Computed values

r2SCAN+rVV10 shifted to the HSE06 gap gives orthorhombic Ba2MgSb2 (barium magnesium antimonide) (Cmc21) a long-wavelength refractive index of 2.96, a clamped-ion dielectric permittivity ε(∞) of 8.78, an index of refraction at 589 nm of 3.91, a birefringence in the long-wavelength limit of 0.058, a 589 nm birefringence of 0.221 and a threshold energy for direct absorption of 1 per micrometer of 1.49 eV. r2SCAN shifted to the HSE06 gap gives tetragonal BaTiPdAs2 (barium titanium palladium arsenide) (I-4m2) a long-wavelength refractive index of 4.39, a clamped-ion dielectric permittivity ε(∞) of 19.3, an index of refraction at 589 nm of 3.26, a birefringence in the long-wavelength limit of 0.219, a 589 nm birefringence of 0.005 and a threshold energy for direct absorption of 1 per micrometer of 0.50 eV. r2SCAN shifted to the HSE06 gap gives cubic Y3Sb5O12 (I-43m) a long-wavelength refractive index of 2.11, a clamped-ion dielectric permittivity ε(∞) of 4.47, an index of refraction at 589 nm of 2.19, a reciprocal dispersive power of 20, a threshold energy for direct absorption of 1 per micrometer of 4.26 eV and a theoretical absorption threshold measured from the band-gap energy of 0.02 eV. r2SCAN shifted to the HSE06 gap gives Al2(Se2O5)(SeO3)2 (Pc) a long-wavelength refractive index of 1.85, a clamped-ion dielectric permittivity ε(∞) of 3.42, an index of refraction at 589 nm of 1.88, a birefringence in the long-wavelength limit of 0.102, a 589 nm birefringence of 0.113 and a reciprocal dispersive power of 34. r2SCAN+U+rVV10 shifted to the HSE06 gap gives TlAgMnBr4 (P21/m) a long-wavelength refractive index of 2.04, a clamped-ion dielectric permittivity ε(∞) of 4.16, an index of refraction at 589 nm of 2.11, a birefringence in the long-wavelength limit of 0.097, a 589 nm birefringence of 0.110 and a reciprocal dispersive power of 21. r2SCAN shifted to the HSE06 gap predicts that tetragonal TmBi2O4Br (P4/mmm) has a long-wavelength refractive index of 2.27, a clamped-ion dielectric permittivity ε(∞) of 5.15, an index of refraction at 589 nm of 2.36, a birefringence in the long-wavelength limit of 0.079, a 589 nm birefringence of 0.079 and a threshold energy for direct absorption of 1 per micrometer of 3.07 eV. r2SCAN shifted to the HSE06 gap predicts that monoclinic K2PdH2F8 (P21/c) has a long-wavelength refractive index of 1.52, a clamped-ion dielectric permittivity ε(∞) of 2.32, an index of refraction at 589 nm of 1.54, a birefringence in the long-wavelength limit of 0.030, a 589 nm birefringence of 0.033 and a reciprocal dispersive power of 37. r2SCAN shifted to the HSE06 gap gives orthorhombic Ca2MnN3 (calcium manganese nitride) (Cmce) a long-wavelength refractive index of 2.77, a clamped-ion dielectric permittivity ε(∞) of 7.67, an index of refraction at 589 nm of 3.50, a birefringence in the long-wavelength limit of 0.056, a 589 nm birefringence of 0.732 and a threshold energy for direct absorption of 1 per micrometer of 1.80 eV. r2SCAN+rVV10 shifted to the HSE06 gap predicts that tetragonal Rb3Pd2Br7 (rubidium palladium bromide) (I4/mmm) has a long-wavelength refractive index of 3.19, a clamped-ion dielectric permittivity ε(∞) of 10.2, an index of refraction at 589 nm of 2.50, a birefringence in the long-wavelength limit of 0.963, a 589 nm birefringence of 0.492 and a threshold energy for direct absorption of 1 per micrometer of 1.58 eV. r2SCAN+rVV10 shifted to the HSE06 gap predicts that monoclinic K5SnAs3 (potassium tin arsenide) (P21/c) has a long-wavelength refractive index of 2.61, a clamped-ion dielectric permittivity ε(∞) of 6.79, an index of refraction at 589 nm of 3.17, a birefringence in the long-wavelength limit of 0.090, a 589 nm birefringence of 0.597 and a threshold energy for direct absorption of 1 per micrometer of 1.42 eV. r2SCAN+U shifted to the HSE06 gap gives orthorhombic Rb2MnO3 (rubidium manganese oxide) (Cmcm) a long-wavelength refractive index of 1.89, a clamped-ion dielectric permittivity ε(∞) of 3.56, an index of refraction at 589 nm of 1.95, a birefringence in the long-wavelength limit of 0.125, a 589 nm birefringence of 0.159 and a reciprocal dispersive power of 19. r2SCAN+U+rVV10 shifted to the HSE06 gap gives monoclinic Mn2PtBr8 (manganese platinum bromide) (C2/m) a long-wavelength refractive index of 2.34, a clamped-ion dielectric permittivity ε(∞) of 5.47, an index of refraction at 589 nm of 2.83, a birefringence in the long-wavelength limit of 0.298, a 589 nm birefringence of 0.616 and a threshold energy for direct absorption of 1 per micrometer of 2.37 eV. r2SCAN+U shifted to the HSE06 gap gives monoclinic Cr2Ti2O7 (chromium titanium oxide) (C2/m) a long-wavelength refractive index of 2.09, a clamped-ion dielectric permittivity ε(∞) of 4.38, an index of refraction at 589 nm of 2.15, a birefringence in the long-wavelength limit of 0.122, a 589 nm birefringence of 0.130 and a reciprocal dispersive power of 25. r2SCAN+rVV10 shifted to the HSE06 gap predicts that orthorhombic LiBaCeTe3 (lithium barium cerium telluride) (Cmcm) has a long-wavelength refractive index of 2.44, a clamped-ion dielectric permittivity ε(∞) of 5.96, an index of refraction at 589 nm of 2.61, a birefringence in the long-wavelength limit of 0.068, a 589 nm birefringence of 0.093 and a threshold energy for direct absorption of 1 per micrometer of 3.10 eV. r2SCAN shifted to the HSE06 gap+SOC gives rhombohedral FrBi(SO4)2 (R-3) a long-wavelength refractive index of 1.73, a clamped-ion dielectric permittivity ε(∞) of 2.99, an index of refraction at 589 nm of 1.76, a birefringence in the long-wavelength limit of 0.012, a 589 nm birefringence of 0.014 and a reciprocal dispersive power of 31. r2SCAN+U+rVV10 shifted to the HSE06 gap predicts that KLiFe2Cl8 (C2/m) has a long-wavelength refractive index of 1.76, a clamped-ion dielectric permittivity ε(∞) of 3.09, an index of refraction at 589 nm of 1.82, a birefringence in the long-wavelength limit of 0.036, a 589 nm birefringence of 0.044 and a reciprocal dispersive power of 15. r2SCAN+rVV10 shifted to the HSE06 gap gives monoclinic C12H8N2O6U (Cc) a long-wavelength refractive index of 1.79, a clamped-ion dielectric permittivity ε(∞) of 3.20, an index of refraction at 589 nm of 1.83, a birefringence in the long-wavelength limit of 0.195, a 589 nm birefringence of 0.216 and a reciprocal dispersive power of 29. r2SCAN+rVV10 shifted to the HSE06 gap gives monoclinic KAcTiS4 (potassium actinium titanium sulfide) (P21/m) a long-wavelength refractive index of 2.24, a clamped-ion dielectric permittivity ε(∞) of 5.03, an index of refraction at 589 nm of 2.37, a birefringence in the long-wavelength limit of 0.122, a 589 nm birefringence of 0.151 and a reciprocal dispersive power of 12. r2SCAN shifted to the HSE06 gap predicts that monoclinic Sr2PdMoO6 (strontium palladium molybdenum oxide) (C2/m) has a long-wavelength refractive index of 2.37, a clamped-ion dielectric permittivity ε(∞) of 5.63, an index of refraction at 589 nm of 2.54, a birefringence in the long-wavelength limit of 0.237, a 589 nm birefringence of 0.316 and a threshold energy for direct absorption of 1 per micrometer of 2.95 eV. r2SCAN+rVV10 shifted to the HSE06 gap gives monoclinic CsKGeS3 (C2/m) a long-wavelength refractive index of 1.96, a clamped-ion dielectric permittivity ε(∞) of 3.84, an index of refraction at 589 nm of 2.02, a birefringence in the long-wavelength limit of 0.111, a 589 nm birefringence of 0.130 and a reciprocal dispersive power of 21. r2SCAN+U shifted to the HSE06 gap predicts that monoclinic BaBe2CoF8 (barium beryllium cobalt fluoride) (C2/m) has a long-wavelength refractive index of 1.43, a clamped-ion dielectric permittivity ε(∞) of 2.04, an index of refraction at 589 nm of 1.43, a birefringence in the long-wavelength limit of 0.014, a 589 nm birefringence of 0.015 and a reciprocal dispersive power of 100. r2SCAN+U shifted to the HSE06 gap predicts that Na4GaCr3O8 (R-3m) has a long-wavelength refractive index of 1.89, a clamped-ion dielectric permittivity ε(∞) of 3.59, an index of refraction at 589 nm of 1.93, a birefringence in the long-wavelength limit of 0.130, a 589 nm birefringence of 0.142 and a reciprocal dispersive power of 38. r2SCAN+rVV10 shifted to the HSE06 gap gives rhombohedral KBe2ScCl8 (potassium beryllium scandium chloride) (R-3) a long-wavelength refractive index of 1.77, a clamped-ion dielectric permittivity ε(∞) of 3.12, an index of refraction at 589 nm of 1.80, a birefringence in the long-wavelength limit of 0.009, a 589 nm birefringence of 0.012 and a reciprocal dispersive power of 34. r2SCAN shifted to the HSE06 gap predicts that trigonal FrPtAtO6 (P312) has a long-wavelength refractive index of 2.28, a clamped-ion dielectric permittivity ε(∞) of 5.19, an index of refraction at 589 nm of 2.98, a birefringence in the long-wavelength limit of 0.461, a 589 nm birefringence of 1.286 and a threshold energy for direct absorption of 1 per micrometer of 2.27 eV. r2SCAN shifted to the HSE06 gap predicts that triclinic Mg2V2O7 (magnesium vanadium oxide) (P-1) has a long-wavelength refractive index of 2.01, a clamped-ion dielectric permittivity ε(∞) of 4.04, an index of refraction at 589 nm of 2.08, a birefringence in the long-wavelength limit of 0.167, a 589 nm birefringence of 0.182 and a reciprocal dispersive power of 22. r2SCAN shifted to the HSE06 gap+SOC gives monoclinic LiBiW2O8 (lithium bismuth tungsten oxide) (P2/c) a long-wavelength refractive index of 2.28, a clamped-ion dielectric permittivity ε(∞) of 5.21, an index of refraction at 589 nm of 2.39, a birefringence in the long-wavelength limit of 0.148, a 589 nm birefringence of 0.188 and a reciprocal dispersive power of 15. r2SCAN+rVV10 shifted to the HSE06 gap gives monoclinic C11H10N2O2 (Cc) a long-wavelength refractive index of 1.74, a clamped-ion dielectric permittivity ε(∞) of 3.04, an index of refraction at 589 nm of 1.78, a birefringence in the long-wavelength limit of 0.132, a 589 nm birefringence of 0.146 and a reciprocal dispersive power of 25. r2SCAN shifted to the HSE06 gap predicts that Li3Hg2SbO6 (C2/m) has a long-wavelength refractive index of 2.07, a clamped-ion dielectric permittivity ε(∞) of 4.29, an index of refraction at 589 nm of 2.16, a birefringence in the long-wavelength limit of 0.149, a 589 nm birefringence of 0.187 and a threshold energy for direct absorption of 1 per micrometer of 2.72 eV. r2SCAN shifted to the HSE06 gap predicts that rhombohedral Cs4CdF6 (cesium cadmium fluoride) (R-3c) has a long-wavelength refractive index of 1.53, a clamped-ion dielectric permittivity ε(∞) of 2.34, an index of refraction at 589 nm of 1.54, a birefringence in the long-wavelength limit of 0.001, a 589 nm birefringence of 0.002 and a reciprocal dispersive power of 75. r2SCAN shifted to the HSE06 gap gives monoclinic TlSnF7 (thallium tin fluoride) (P21/c) a long-wavelength refractive index of 1.57, a clamped-ion dielectric permittivity ε(∞) of 2.47, an index of refraction at 589 nm of 1.59, a birefringence in the long-wavelength limit of 0.015, a 589 nm birefringence of 0.016 and a reciprocal dispersive power of 37. r2SCAN shifted to the HSE06 gap predicts that trigonal LaNb7O19 (lanthanum niobium oxide) (P321) has a long-wavelength refractive index of 2.31, a clamped-ion dielectric permittivity ε(∞) of 5.33, an index of refraction at 589 nm of 2.40, a birefringence in the long-wavelength limit of 0.059, a 589 nm birefringence of 0.069 and a reciprocal dispersive power of 20. r2SCAN+U shifted to the HSE06 gap predicts that orthorhombic MnPd3O6 (manganese palladium oxide) (Cmmm) has a long-wavelength refractive index of 3.62, a clamped-ion dielectric permittivity ε(∞) of 13.1, an index of refraction at 589 nm of 3.81, a birefringence in the long-wavelength limit of 0.247, a 589 nm birefringence of 0.780 and a threshold energy for direct absorption of 1 per micrometer of 1.03 eV.